Computed values

ilmenite NiTiO3, Cu atom occupying a Ni lattice site (CuNi), 25% Cu substitution
functional: DFT (PBEsol)
remark: not the ground state; doubtful: the cell isn't fully relaxed
cell spin magnetic moment: 5 μB
largest single-site spin moment (m_max): 1.470 μB

tetragonal PH4Br in P4/nmm
functional: GW (G0W0@r2SCAN)
theoretical largest gap near EF: 6.279 eV
theoretical HOMO-LUMO gap: 6.279 eV

Hf2PtNiSi2 in R3m
functional: r2SCAN+rVV10
cell volume per atom: 17.2 Å3/atom

ScZr8 in P6/mmm, (10-10) surface, 22.3 Å film
functional: DFT (r2SCAN)
mean nearest-neighbour (NN) spacing: 2.965 Å
height difference between the highest and lowest nuclei in the film: 20.09 Å
minimum distance between any two atoms: 2.853 Å

monoclinic CaAlSiO4F in C2/c, In atom occupying a Si lattice site (InSi), 1 out of 4
functional: PBEsol+SOC
cell spin magnetic moment: 0.999 μB
largest single-site spin moment (m_max): 0.344 μB
largest single-atom μ_orb (magnitude): 0.002 μB

triclinic In3Ga5NAs7 in P1
functional: hybrid DFT (HSE06)
remark: doubtful: it includes the strain energy of another functional's geometry
ΔH_mix relative to Ga8NAs7 (R3) and In8NAs7 (R3): 37.42 meV/atom

tetragonal Hf3Te2 in I4/mmm, Ir atom occupying a Hf lattice site (IrHf) (10-fold site), 1 out of 15
functional: DFT (r2SCAN)
electronic DOS in a window of about ±0.4 eV centered on the Fermi energy: 0.482 states/eV per atom

La2PtGa in P21/m, (010) surface, 6.5 Å film
functional: r2SCAN+SOC
E_vac − EF: 3.12 eV

tetragonal Pd5Ag4 in I4/mmm, (100) surface plane, film thickness 8.4 Å
functional: DFT (PBEsol)
surface energy: 1.73 J/m2

orthorhombic Mg2Rh3Si in Cmmm, neutral Mg monovacancy (VMg) (next to 4 Mg, 8 Rh and 2 Si), relative to the pure elements, supercell of 36 atoms
functional: r2SCAN+SOC
remark: doubtful: it includes the strain energy of another functional's geometry
energy of formation: 2.97 eV

rhombohedral MgTi2C in R-3m
functional: hybrid DFT (HSE06)
remark: doubtful: it includes the strain energy of another functional's geometry
E_form: -0.58 eV/atom

La3Pd4Zn4 in C2/m, Ge substituting for Zn, 1 in 12
functional: PET-OMat-S (machine-learned potential)
substitution energy E_sub: -0.36 eV

monoclinic CuAl2Se3I in Cm, (010) surface plane, film thickness 3.9 Å
functional: hybrid DFT (HSE06)
surface energy: 0.32 J/m2

hexagonal CrPdAs in P-62m
functional: DFT (PBEsol)
unit-cell edge length a: 6.477 Å
c-axis length: 3.648 Å
calculated density: 8.770 g/cm³
mean nearest-neighbour (NN) spacing: 2.459 Å
minimum distance between any two atoms: 2.414 Å

tetragonal Fe3ZnAl4 in P4/mmm, neutral Zn-on-Fe antisite defect (ZnFe) (site 2 of 3), 32-atom supercell
functional: DFT (r2SCAN)
remark: doubtful
electronic DOS in a window of about ±0.4 eV centered on the Fermi energy: 0.446 states/eV per atom
spin polarisation in the vicinity of the Fermi level: -31.99 %
cell spin magnetic moment: 11.69 μB
largest single-site spin moment (m_max): 2.122 μB

La8Zn, (110)-oriented film, t_film ≈ 8 Å, surface ∥ parent {100}_cubic
functional: mTASK
theoretical E_gap: 0.00 eV